Calculated properties

We ran PBE0-D3(BJ) on r²SCAN+rVV10 geometries on the reaction Te-O + NH3 → Te-NH2 + H-O of one molecule with one Te-O bond in amorphous TeO2 network (for one representative 2.03 Å Te–O bond, attacked Te coordinated by 4 O, leaving O by 2 Te, Te–O–Te angle 123°) (remark: the same calculation in r2SCAN+rVV10 missed its lab check on reaction energies; a learned potential made the glass; other bonds change too; the attacked bond doesn't fully break; the search may have missed a lower form) and found that its energy of the product minus that of the free molecule plus the empty glass is 1.41 eV.
We ran harmonic transition-state theory on r²SCAN+rVV10//rev-vdW-DF2 on SiH2Cl2(ads) → SiH2Cl(ads) + Cl(ads) on WSi2(112) (tetragonal, Si termination, Br precoverage 6.4 nm⁻²) (surface cell area 1.24 nm²) (remark: the same calculation in rev-vdW-DF2 missed its lab check on clean surfaces' barriers; the layer has a lower arrangement that the search missed; the surface itself rearranges) and found that its log10(reaction probability per collision from the gas) at 300 °C, site blocking by the layer ignored is -19.0.
When yttrium diffusing by the vacancy mechanism in divanadium nitride (P-31m, No. 162) (V-site substitutional–vacancy pair, vacancy also on the V site) is calculated with PBEsol on r²SCAN geometries (remark: not checked against measurements; activation energies built on it missed their lab check), the migration energy along [001] is 3.46 eV, the upper bound on the migration barrier for three-dimensional diffusion is 3.51 eV and the E_saddle,max (solute hops) − E_min (solute–vacancy pair) is 1.71 eV.
We ran r²SCAN on rescaled RPBE geometries on an interstitial sulfur atom (S_i) in cobalt metal (P63/mmc, No. 194) (ferromagnetic state, most favorable site, S–Co coordination number 7, S from gaseous S2) (remark: not checked against measurements; this functional tends to overestimate metals' moments) and found that its heat of solution without zero-point correction is 2.13 eV and its dissolution energy with RPBE zero-point correction is 2.19 eV.
When a C atom (in CO; bonded to O, and to 3 Ti of the surface) of the adsorbed product of the step CoCp(CO)2 → Co(C5H5)(CO)* + CO* on bare Ti(0001) (coverage 0.84 per nm²) is calculated with PBEsol ΔSCF on r²SCAN+rVV10 geometries (remark: its lab check passed, but had no case like this; the product may have lower forms), the C 1s core-level binding energy relative to EF (calibrated against one experimental peak) is 283.89 eV.
We ran HSE06 ΔSCF on r²SCAN+rVV10 geometries on a surface O atom (bonded to H and Ta, and to Zr of the adsorbate; donating an H bond to O; 1.1 Å below the adsorbate-free surface's top heavy atom) beside the adsorbed product of the step O-Zr(NMe2)3* + H2O → O-Zr(NMe2)2(OH)* + HNMe2 (earlier: Zr(NMe2)4 binds at O-H and loses NMe2 as HNMe2) on amorphous Ta2O5 bearing 4.7 OH groups per square nanometer (adsorption density 0.79 nm⁻²) (remark: its lab check passed, but had no case like this; one small patch, and a learned potential made the glass; the surface is metastable, as it has a lower form; one NMe2 had taken a further hydrogen beforehand, which the equation doesn't show; the product may have lower forms) and found that its O 1s core ionization energy (relative to the vacuum level of the surface with no adsorbate, calibrated using one experimental peak) is 536.40 eV and its O 1s binding energy shift relative to the substrate peak is 1.08 eV.
We ran LAK on r²SCAN geometries on an O atom (bonded to 1 In and 2 Ga; 2.99 Å from the defect) at an O vacancy with one H 2.9 Å away (charge -1; as H on metal; the missing O was bonded to 4 Ga; the metals nearest to the vacant site are Ga at 1.4 Å, Ga at 1.5 Å, Ga at 2.4 Å, Ga at 3.5 Å and Ga at 3.8 Å) in a-InGaO (In:Ga = 1:5) (remark: such values missed their lab check; a learned potential made the glass; metals trap two of the electrons, and in HSE06 such forms are almost never as stable as charge +1) and found that its NQCC C_Q for ¹⁷O is 5.76 MHz.
We ran HSE06 on r²SCAN geometries on an In atom (bonded to 5 O; 3.89 Å from the defect) at an O vacancy (charge +2; the missing O was bonded to 2 In and 1 Ga; nearest metals Ga at 1.8 Å, In at 2.0 Å, In at 2.5 Å, In at 3.4 Å and Zn at 3.5 Å) in amorphous mixed oxide of indium, gallium and zinc in the atomic proportions 3:1:1 (remark: such values missed their lab check, which had only other elements; a learned potential made the glass; includes a lasting rearrangement of the glass) and found that its C_Q (e²qQ/h) of ¹¹⁵In is 207 MHz.
We ran r²SCAN on Be on Ga's site next to a vacancy of Ga in wurtzite GaN (P63mc) (net spin 3 μB at charge -1 and 2 μB at charge -2, in a metastable form at charge -2) (remark: the spin is unsure; such values missed their lab check) and found that its emission linewidth at 0 K for electron capture by the -1 charge state is 0.31 eV and its free-to-bound emission linewidth at 0 K (hole capture in charge state -2) is 0.34 eV.
We ran PBEsol on HSE06 geometries on the complex formed by zirconium-site tantalum and zirconium-site strontium (TaZr–SrZr) in baddeleyite (zirconium(IV) oxide) (charge 0, spin 1/2, about C1 symmetry, nucleus: Sr with 7 O at 2.33 to 2.47 Å, part of the defect, 2.38 Å from the atom with the most spin) (remark: this charge is never the stable one; the sign means little, as η is near 1) and found that its CQ(⁸⁷Sr) is 61.8 MHz.
We ran HSE06 on H interstitial in amorphous In-Ga-Zn-O (In:Ga:Zn = 1:1:4) (model 1 (156 atoms/cell), Fermi level at EC, reservoir ½H2) (remark: a learned potential made the glass; the activation energy is too high, to judge by measurements) and found that its formation energy of the most stable site plus percolation barrier for migration, charge +1 is 0.23 eV.
We ran PBEsol on HSE06 geometries on B on Al's site next to C on N's site in wurtzite AlN (P63mc) (charge 0, spin 1/2, about C1 symmetry, nucleus: Al with 3 N at 1.87 to 1.91 Å and 1 C at 2.02 Å, 2.02 Å from the atom with the most spin) and found that its ²⁷Al CQ is 4.21 MHz and its Voronoi spin population of the atom is 0.027 electrons.
We ran PBEsol on r²SCAN geometries on bismuth diffusing by the vacancy mechanism in Al3Ru2 (I4/mmm, No. 139) (substituting for Al, as a complex with a vacant Al site) (remark: not checked against measurements; an upper bound; activation energies built on it missed their lab check) and found that its migration energy in the (001) plane is 1.78 eV, its upper bound on the migration barrier for three-dimensional diffusion is 4.05 eV and its E_saddle,max (solute hops) − E_min (solute–vacancy pair) is 0.96 eV.
When a Zn atom (bonded to 4 O; 3.32 Å from the defect) at an O vacancy with one H 2.1 Å away (charge -1; as H on metal; the missing O was bonded to 3 In; the metals nearest to the vacant site are In at 1.8 Å, In at 2.1 Å, In at 2.5 Å, In at 3.7 Å and In at 3.7 Å) in amorphous mixed oxide of indium, gallium and zinc in the atomic proportions 3:1:2 is calculated with LAK on r²SCAN geometries (remark: such values missed their lab check; a learned potential made the glass; the structure isn't a minimum in HSE06; it may ionize in a larger cell; metals trap two of the electrons, and in HSE06 such forms are almost never as stable as charge +1), the ⁶⁷Zn quadrupolar coupling constant C_Q is 25.2 MHz.
We ran PBEsol on the band of the antisymmetric Ru-O stretch of O bonded to three Cu and Ru (mixed with the symmetric Cu-O stretch of O bonded to three Cu; antisymmetric Cu-O stretch of O bonded to three Cu and Ru; one mode per cell) at the reacting site after the step RuO4 → RuO3* + O* on clean (111) surface of copper (cell area 0.9 nm²) (remark: not checked against measurements; the product may have lower forms) and found that its IIR per cell (E ⊥ surface) is 0.1 km/mol.
We ran r²SCAN+rVV10 on a shorted capacitor of polar (Pca21) Hf0.5Zr0.5O2 (111) between Pt(111) electrodes (6 cation planes thick, ordered alloy, fcc Pt strained to fit the film, abrupt single-domain model, polarization counted from cubic fluorite, with 1/2 H added for each outermost cation at its top interface, polarized away from the top interface, at the interface that the polarization points toward) (remark: not checked against measurements) and found that its density of atomic contacts across the interface between film-side O and electrode-side Pt is 6.6 per nm², its min. contact length (film O to electrode Pt) is 2.06 Å, its average O(film)–Pt(electrode) bond length is 2.13 Å, its density of atomic contacts across the interface between film-side Hf and electrode-side Pt is 13.3 per nm², its min. contact length (film Hf to electrode Pt) is 2.80 Å and its average Hf(film)–Pt(electrode) bond length is 3.24 Å.
We ran RPBE at r²SCAN's lattice on the complex formed by a vacancy on the arsenic sublattice and gallium-site boron (VAs–BGa) in zinc-blende gallium monoarsenide (charge state +3, C_3v symmetry) and found that its average distance between the defect B and its 3 neighbouring As atoms in a supercell of 64 lattice sites sampled at a single k-point is 2.045 Å.
When an interstitial carbon atom (C_i) in diamond-cubic germanium (at the measured lattice, charge +1, spin 1/2, about C2v symmetry, nucleus: Ge with 4 Ge at 2.44 to 2.45 Å, 7.31 Å from the atom with the most spin, mean of 4 alike) is calculated with r²SCAN on HSE06 geometries, the Voronoi spin population of the atom is 0.005 electrons.
When B bound to the N vacancy in tantalum(III) nitride (P-62m, No. 189) is calculated with r²SCAN+rVV10 on rescaled r²SCAN geometries (remark: not checked against measurements), the log₁₀(N_vac/N_host) for a trapped B fraction of 0.5 at T = 100 °C is -63.9, the log₁₀(N_vac/N_host) for a trapped B fraction of 0.5 at T = 400 °C is -35.2 and the log₁₀(N_vac/N_host) for a trapped B fraction of 0.5 at T = 800 °C is -21.8.
When Ti substituting for Si at the Σ5 (310)[001] symmetric tilt grain boundary in fluorite NiSi2 (substituting on the most compressed Si site, one solute atom per 0.92 nm²) is calculated with r²SCAN (remark: not checked against measurements), the segregation energy from substitutional solution in the NiSi2 bulk (negative when the solute is bound) is 0.29 eV.
We ran r²SCAN+rVV10 on the reaction La-O + HCl → La-Cl + H-O of one molecule with one La-O bond in amorphous LaAlO3 network (lowest value found among bonds of this type) (remark: this method missed its lab check on reaction energies; a learned potential made the glass; the search is unsure in glasses with a metal) and found that its energy of the product minus that of the free molecule plus the empty glass is -1.58 eV.
We ran harmonic transition-state theory on RPBE//rev-vdW-DF2 on the reaction Rh(acac)(cod)* → Rh(acac)* + cod* on Rh(111) precovered with 5.7 CO per nm² (1.57 nm² cell, acac: acetylacetonate, cod: 1,5-cyclooctadiene) (remark: only an estimate, as no saddle converged; may be too fast, as any rise to the separated fragments isn't counted) and found that its log10(reaction probability per collision from the gas) at 300 °C, site blocking by the layer ignored is -39.7.
When an O atom (bonded to 2 In and 1 Ga; 3.36 Å from the defect) at an O vacancy (charge +2; the missing O was bonded to 2 Ga; nearest metals Ga at 2.2 Å, Ga at 2.7 Å, Ga at 2.9 Å, In at 3.4 Å and In at 3.5 Å) in a-InGaO (In:Ga = 1:2) is calculated with HSE06 on r²SCAN geometries (remark: such values missed their lab check; a learned potential made the glass), the NQCC C_Q for ¹⁷O is 5.49 MHz.
We ran r²SCAN on HSE06 geometries on aluminum-site silver (AgAl) in α-aluminum(III) oxide (charge 0, spin 1, about C3 symmetry, nucleus: O with 4 Al at 1.84 to 2.00 Å, 4.2 Å from the atom with the most spin, mean of 3 alike) and found that its ¹⁷O quadrupole coupling constant is 2.08 MHz and its Voronoi spin population of the atom is 0.015 electrons.
We ran CCSD(T)//ωB97X-D3(BJ) on gaseous ZnMePh (name: methyl(phenyl)zinc) (remark: not checked against measurements; the ion is at best metastable) and found that its adiabatic electron affinity (AEA) is -0.30 eV and its E(neutral) − E(anion) at the anion's equilibrium geometry is 0.52 eV.
We ran r²SCAN+rVV10 on aminated monoclinic HfO2(001) (3.8 bridging NH2/nm², 3.8 bridging OH/nm²) after adsorption of 1.9 HF/nm² (1.05 nm² surface cell) (remark: a rebuilt layer, which a real surface needn't reach; the starting surface has a lower form) and found that its number of severed backbonds in the slab cell is 4.
When the F-43m phase of InP with Hg-for-In substitution at 6.25% of the In positions (doping level 1.2×10²¹ cm⁻³) (regular array of uncharged dopant atoms, r2SCAN+rVV10-optimized cell of the undoped host, spin-orbit effects omitted) is calculated with LAK on r²SCAN geometries (remark: not checked against measurements), the valence band maximum relative to the Fermi level in the undoped crystal with the same hole density and a uniform neutralising background is 0.256 eV.
We ran r²SCAN on an O atom (bonded to 3 In and 1 Zn; 2.88 Å from the defect) at interstitial H (charge -1; as H on metal; nearest metals Ga at 1.9 Å, In at 1.9 Å, Ga at 3.0 Å, Ga at 3.2 Å and Ga at 3.3 Å) in amorphous In-Ga-Zn oxide (In:Ga:Zn = 2:3:1) (remark: such values missed their lab check; a learned potential made the glass; usually not the lowest form at this charge) and found that its NQCC C_Q for ¹⁷O is -3.23 MHz and its asymmetry parameter of the nuclear quadrupole interaction is 0.20.
We ran CCSD(T)//ωB97X-D3(BJ) on the gas-phase ligand exchange SiH3N(CH3)2 + SiH(CH3)3 → SiH4 + Si(CH3)3(N(CH3)2) (remark: not checked against measurements) and found that its enthalpy barrier at 298 K with respect to the free reactants on the singlet potential energy surface is 112.6 kJ/mol.
When fluorine diffusing interstitially in tungsten hemicarbide (P-31m, No. 162) (along the fastest diffusion direction, in the (001) plane) is calculated with PBEsol + harmonic transition-state theory on rescaled r²SCAN geometries and vibrations (remark: not checked against measurements; most of the impurity would be trapped at vacancies, so a measured diffusivity would be lower; reaching this path from the most stable site may cost more), the common logarithm of the diffusion constant in m² s⁻¹ at 100 °C is -20.7, the common logarithm of the diffusion constant in m² s⁻¹ at 400 °C is -14.4, the common logarithm of the diffusion constant in m² s⁻¹ at 800 °C is -11.5, the effective activation energy of diffusivity, −kB d(ln D)/d(1/T), at 400 °C is 1.04 eV and the log₁₀[D₀/(m² s⁻¹)] at 400 °C is -6.6.
We ran rev-vdW-DF2 on C2H5 adsorbed on Al/Ru-terminated RuAl(110) and found that its net Bader charge of the adsorbate is -0.36 e, its ΔΦ (after minus before adsorption) at one adsorbate per 1.01 nm² is -0.62 eV and its harmonic ν_max of the adsorbate is 3035 cm-1.
We ran r²SCAN on an interstitial chromium atom (Cr_i) in c-boron nitride (zero net charge) (remark: rough, as an atom is too loosely held to be harmonic) and found that its Cr–B stretching force constant for the nearest B atom is 21.0 eV/Å², its bond-stretching force constant between chromium and each of its 2nd to 3rd closest boron atoms is 19.3 eV/Å², its spring constant along the line from chromium to the 4th closest boron atom is 16.6 eV/Å², its radial force constant kr between Cr and each of its 2 nearest N neighbours is 17.2 eV/Å², its spring constant for stretching between chromium and the 3rd closest nitrogen atom is 16.3 eV/Å² and its spring constant along the line from chromium to the 4th closest nitrogen atom is 16.5 eV/Å².